{"compound": "gaseous AlMe(OMe)2", "method": "PBE0-D3(BJ)", "dipole moment [D]": 1.06, "HOMO energy [eV]": -7.76, "computed HOMO-LUMO gap [eV]": 7.29, "zero-point energy [kJ/mol]": 314.7, "standard entropy at 298 K [J/(mol K)]": 416, "harmonic wavenumber of the strongest infrared band [cm-1]": 1225}
{"compound": "dissociation C6H6O ⇌ C6H5O⁻ + H⁺ in water", "system": "ligand, in any protonation state: phenolate", "method": "PBE0-D3(BJ)/SMD//B3LYP-D4 with 12 explicit outer waters", "remark": "the method's mean absolute error on like measurements is 1.6 log units", "pKa at 25 °C": 7.9}
{"compound": "rutile-type TiO2–GeO2 superlattice with (100) interfaces", "system": "5 and 1 cation planes in turn, stress-free, space group P2/m, the ideal rutile cell's axes, single domain at 0 K and fixed strain", "method": "GGA-PBEsol", "remark": "the same calculation in r2SCAN+rVV10 missed its lab check; undoped rutile TiO2 comes out much too soft", "mean static permittivity": 255, "static permittivity normal to the layers": 78.3, "static permittivity along a": 78.3, "static permittivity along b": 112, "static permittivity along c": 570}
{"compound": "amorphous indium-gallium oxide (1:1 In:Ga)", "system": "Ga atom (bonded to 4 O; 3.29 Å from the defect) at an O vacancy holding one H (charge -1; as H on metal; the missing O was bonded to 2 In and 1 Ga; nearest metals Ga at 1.7 Å, In at 2.3 Å, In at 2.4 Å, Ga at 3.1 Å and In at 3.2 Å)", "method": "HSE06 on r²SCAN geometries", "remark": "such values missed their lab check; a learned potential made the glass; metals trap two of the electrons, and in HSE06 such forms are almost never as stable as charge +1", "quadrupole coupling C_Q of ⁷¹Ga [MHz]": 16.2}
{"compound": "an O vacancy in amorphous In-Ga-Zn oxide (In:Ga:Zn = 1:1:2)", "system": "162-atom sample no. 8", "method": "HSE06 (relaxed in HSE06) + transition-state theory with r²SCAN prefactors", "remark": "a learned potential made the glass; not checked against measurements; corrected for the glass's own relaxation", "log10 of the defect's diffusivity in cm²/s (at 100 °C, Fermi level at the conduction band minimum, with trapping at charge 0)": -15.7, "log10 of the defect's diffusivity in cm²/s (at 200 °C, Fermi level at the conduction band minimum, with trapping at charge 0)": -12.8, "log10 of the defect's diffusivity in cm²/s (at 300 °C, Fermi level at the conduction band minimum, with trapping at charge 0)": -11.0, "log10 of the defect's diffusivity in cm²/s (at 400 °C, Fermi level at the conduction band minimum, with trapping at charge 0)": -9.7}
{"compound": "pair of neutral Ca and Sc atoms in vacuum", "system": "lowest electronic state found, head-on collision, by centre-of-mass energy", "method": "scalar-relativistic MP2", "remark": "not checked against measurements", "distance of closest approach (at 3000 eV) [Å]": 0.3167}
{"compound": "pair of neutral K and Ti atoms in vacuum", "system": "lowest electronic state found", "method": "scalar-relativistic r²SCAN", "highest occupied orbital energy (0.5 Å apart) [eV]": -5.51, "highest occupied orbital energy (0.6 Å apart) [eV]": -6.59, "highest occupied orbital energy (0.7 Å apart) [eV]": -5.40, "highest occupied orbital energy (0.8 Å apart) [eV]": -4.84, "highest occupied orbital energy (0.9 Å apart) [eV]": -3.73, "highest occupied orbital energy (1 Å apart) [eV]": -4.44}
{"compound": "CH3/Mo(110) adsorption system", "method": "r²SCAN+rVV10//rev-vdW-DF2", "remark": "the same calculation in rev-vdW-DF2 missed its lab check on binding energies", "harmonic free energy of adsorption at 10 Pa (200 °C) [eV]": -1.42, "harmonic free energy of adsorption at 10 Pa (300 °C) [eV]": -1.17, "harmonic free energy of adsorption at 10 Pa (400 °C) [eV]": -0.92}
{"compound": "gas-phase reaction SiMe3(OH) → SiMe3 + OH", "method": "a collision-limit estimate on r²SCAN-D4//PBE0-D3(BJ)", "remark": "not checked against measurements", "log10 of an upper bound on the high-pressure rate constant in s⁻¹ (200 °C)": -39.8, "log10 of an upper bound on the high-pressure rate constant in s⁻¹ (300 °C)": -29.7, "log10 of an upper bound on the high-pressure rate constant in s⁻¹ (400 °C)": -22.7}
{"compound": "pair of neutral As and Xe atoms in vacuum", "system": "lowest electronic state found, spin-unrestricted", "method": "scalar-relativistic r²SCAN", "net number of unpaired spins (3.75 Å apart)": 3}
{"compound": "amorphous indium gallium zinc oxide with an atomic ratio of In:Ga:Zn = 1:4:1", "system": "O atom (bonded to 3 Ga; to 3 Ga and 1 Zn without the defect; 2.95 Å from the defect) at an O vacancy holding two H (charge 0; as two H on metals; the missing O was bonded to 1 In and 2 Ga; nearest metals Ga at 2.1 Å, Ga at 2.4 Å, In at 2.5 Å, Ga at 2.9 Å and Ga at 3.3 Å)", "method": "LAK on r²SCAN geometries", "remark": "such values missed their lab check; a learned potential made the glass", "quadrupole coupling C_Q of ¹⁷O [MHz]": 3.80}
{"compound": "the gas-phase dissociative ionization e⁻ + HfCp2F2 → HfCpF2 + Cp⁺ + 2 e⁻", "method": "ωB97M-V//ωB97X-D3(BJ)", "remark": "not checked against measurements", "thermochemical threshold energy at 0 K [eV]": 12.37}
{"compound": "interstitial O in amorphous In-Ga-Zn oxide (In:Ga:Zn = 4:2:3)", "system": "mean over sites", "method": "HSE06 (relaxed in HSE06)", "remark": "a learned potential made the glass; not checked against measurements, and a related check on crystals missed; the RPA puts such levels lower in energy", "transition level below conduction band (0/-2) [eV]": 0.78}
{"compound": "gaseous SbH2(vinyl)", "system": "name: dihydrido(vinyl)antimony", "method": "binary-encounter-Bethe (BEB) theory on Hartree-Fock orbitals with an ωB97M-V threshold", "remark": "not checked against measurements", "peak total electron-impact ionization cross section [Å²]": 10.3, "electron energy at the peak of the ionization cross section [eV]": 62}
{"compound": "clean Ge(001)-(2×1) surface", "system": "neutral Sn atom on Ge's site, 1.28 nm² cell", "method": "r²SCAN+rVV10", "remark": "this method missed its lab check; includes a rearrangement of the surface", "segregation energy from the ninth atomic layer to the third atomic layer (under a dimer row) (negative if favourable) [eV]": -0.13}
{"compound": "bcc Mo(110) / 3.1 O atoms per nm² / hcp Ru(0001) junction", "system": "listed from the bottom up, matched at 14:15 surface cells, strained by up to 1.4%, each crystal's close-packed rows turned from the last one's by 11°", "method": "r²SCAN", "remark": "an idealized interface", "mean Bader charge of the interlayer's O atoms [e]": -1.18, "shortest O-Mo distance [Å]": 1.97, "shortest O-Ru distance [Å]": 3.29}
{"compound": "near-interface Si dangling-bond defect backed by one Si and two O in SiO2 on Si(110)", "system": "1.4 Å into the amorphous SiO2 from interface 1, total charge 0, reaction: Si-H → bare Si + H on a nearby anion", "method": "HISS", "remark": "one path at one site in one model; the same calculation in HSE06 missed its lab check", "forward barrier [eV]": 3.75, "reverse barrier [eV]": 1.00, "reaction energy (final less initial state) [eV]": 2.74}
{"compound": "amorphous In-Zn oxide (In:Zn = 1:1)", "system": "O atom (bonded to 1 In and 3 Zn; to 2 In and 3 Zn without the defect; 2.41 Å from the defect) at an O vacancy (charge +2; the missing O was bonded to 2 In and 2 Zn; nearest metals Zn at 2.1 Å, In at 2.3 Å, In at 2.5 Å, Zn at 3.0 Å and Zn at 3.1 Å)", "method": "r²SCAN", "remark": "such values missed their lab check; a learned potential made the glass; the sign means little, as η is near 1", "quadrupole coupling C_Q of ¹⁷O [MHz]": -1.28, "field-gradient asymmetry η": 0.90}
{"compound": "Co(CO)2(NO)* → Co(CO)2* + NO* on Co/Si-terminated CoSi(100)", "method": "harmonic transition-state theory on r²SCAN+rVV10//rev-vdW-DF2", "remark": "the same calculation in rev-vdW-DF2 missed its lab check on barriers; no saddle was found on the path; the slab's lower magnetic state isn't used", "log10 of the forward rate constant in s⁻¹ (200 °C)": 11.2, "log10 of the forward rate constant in s⁻¹ (300 °C)": 11.7, "log10 of the forward rate constant in s⁻¹ (400 °C)": 12.1, "log10 of the backward rate constant in s⁻¹ (300 °C, per site at unit coverages)": 11.0}
{"compound": "F-transfer step from adsorbed WOF to the W(110) surface, WOF* → WO* + F*", "method": "optB88-vdW//rev-vdW-DF2", "remark": "this method puts whole depositions too far uphill", "reaction energy (each species adsorbed separately) [eV]": 1.05}
{"compound": "bixbyite In2O3", "space_group": "Ia-3", "system": "vacancy–nitrogen defect pair (V_{In}–N_{O}), charge +2, C1 symmetry, local vibrational mode: the highest of 3 found about its light atoms", "method": "PBEsol at r²SCAN's lattice", "remark": "its lab check passed, but had no case like this; the defect has a further local mode, which wasn't calculated", "harmonic wavenumber [cm-1]": 1294}
{"compound": "pair of neutral Si and Pb atoms in vacuum", "system": "lowest electronic state found, positive if the Pb end is positive", "method": "scalar-relativistic r²SCAN", "dipole moment (0.25 Å apart) [D]": 0.13, "dipole moment (0.3 Å apart) [D]": 4.80, "dipole moment (0.35 Å apart) [D]": 2.25, "dipole moment (0.4 Å apart) [D]": 2.82, "dipole moment (0.45 Å apart) [D]": 0.83, "dipole moment (0.5 Å apart) [D]": 0.14}
{"compound": "HfO2/SiO2 on a (001)-oriented silicon substrate", "system": "O atom (bonded to 2 Si at 1.60 to 1.70 Å with an angle of 152°; 2.3 Å from the defect's centre; 1.0 Å into the amorphous SiO2 from the Si/SiO2 interface at the channel's upper face) at interstitial H (charge -1; 0.9 Å into the amorphous SiO2 from the Si/SiO2 interface at the channel's upper face) in a stack", "method": "HSE06 ΔSCF", "remark": "atoms' shifts narrowly missed their lab check; one small model of the interface", "core-level O 1s binding-energy shift (relative to the mean line inside the amorphous SiO2 on the channel's upper face without the defect) [eV]": -1.73}
{"compound": "splitting of a free ZrCl2 molecule into neutral ZrCl and Cl fragments", "method": "B2GP-PLYP-D3(BJ)//ωB97X-D3(BJ)", "remark": "not checked against measurements; a ground state's spin is unsure", "bond dissociation energy at 0 K [eV]": 5.44}
{"compound": "Co", "space_group": "P6_3/mmc", "system": "prism-plane a-type edge dislocation, Burgers vector 1/3⟨11-20⟩, line along [0001], glide plane (1-100), dipole array with cores 20 Å apart", "method": "RPBE", "remark": "not checked against measurements", "line energy (core and elastic parts) [eV/Å]": 0.965, "prelogarithmic elastic factor [eV/Å]": 0.389, "excess volume per unit length [Å³/Å]": 3.4}
{"compound": "N2H4 on a clean silicon (100) surface, p(2×2) reconstruction with asymmetric (buckled) dimers", "system": "coverage 0.85 per nm², intact", "method": "r²SCAN+rVV10", "remark": "at best metastable, as a reacted form is lower in r2SCAN+rVV10", "net Bader charge on the adsorbate [e]": -0.02, "vacuum level shift on adsorption [eV]": -0.50}
{"compound": "amorphous Al2O3 with 7.2 OH/nm²", "system": "reaction [CHO2]* + MoO2Cl2 → Cl* + [CHO2]MoO2Cl* at a full inhibitor layer of HCOOH (bound by HCOOH + OH* → CHO2* + H2O; 4.5 per nm²), 1.11 nm² cell, gas at 10 Pa", "method": "transition-state theory on optB88-vdW//r²SCAN+rVV10", "remark": "not checked against measurements; an unconfirmed saddle; one patch of a glass that a learned potential made; other bonds change too; the product can fall back, so it assumes a further step that takes 1 s; the slab has a lower form; with estimated vibrations", "log10 of the net rate per site in s⁻¹, ignoring competing reactions (250 °C)": -9.0, "log10 of the net rate per site in s⁻¹, ignoring competing reactions (400 °C)": -10.1, "log10 of the net rate per site in s⁻¹, ignoring competing reactions (550 °C)": -10.9}
{"compound": "Ti-substituted Pca2₁ HfO2, 6.25% of cation sites", "system": "(001) film at 0% biaxial strain, one quasi-random Hf30Ti2O64 cell, single domain, axis 1 the long one and 3 along the polarization as counted from fluorite", "method": "r²SCAN+rVV10", "clamped-ion piezoelectric constant e33 [C/m²]": 0.64, "internal-strain part of the piezoelectric constant e33 [C/m²]": -2.21, "clamped-ion elastic constant C33 [GPa]": 456}
{"compound": "gas-phase negative ion formation via e⁻ + MoO(OH)2 → Mo(OH)2 + O⁻", "method": "PBE0-D3(BJ)//ωB97X-D3(BJ)", "remark": "not checked against measurements; a ground state's spin is unsure", "thermochemical threshold energy at 0 K [eV]": 5.15}
{"compound": "additional lithium atom in the amorphous Zn2SiO4 matrix", "system": "charge +1, Fermi level at mid-gap, mean over cells' lowest sites", "method": "HSE06 on r²SCAN geometries", "remark": "not checked against measurements; a learned potential made the glass", "solution energy (against a free Li atom) [eV]": -4.58}
{"compound": "RuAl", "space_group": "Pm-3m", "system": "in tension along [111], other stresses relaxed", "method": "r²SCAN", "remark": "run without spin, though a magnetic state lies lower at the highest stress", "lowest phonon frequency (over a small supercell's wavevectors without the translations, negative if imaginary, at 10% tensile strain) [THz]": 2.59, "lowest phonon frequency (over a small supercell's wavevectors without the translations, negative if imaginary, at 12.5% tensile strain) [THz]": 1.86}
{"compound": "non-crystalline SiO2 carrying 4.1 Si-CH3 terminations per nm² of surface", "system": "F atom (in a molecule with no bond to the surface; bonded to C; one of 3 alike) of intact adsorbed CF3COOH, coverage 0.69 per nm²", "method": "r²SCAN ΔSCF on r²SCAN+rVV10 geometries", "remark": "not checked against measurements; one small patch, and a learned potential made the glass", "core-level F 1s binding-energy shift (relative to F bonded to C in gaseous CF3COOH) [eV]": -1.15, "initial-state part of the F 1s shift (relative to F bonded to C in gaseous CF3COOH) [eV]": -0.27, "final-state (screening) part of the F 1s shift (relative to F bonded to C in gaseous CF3COOH) [eV]": -0.88}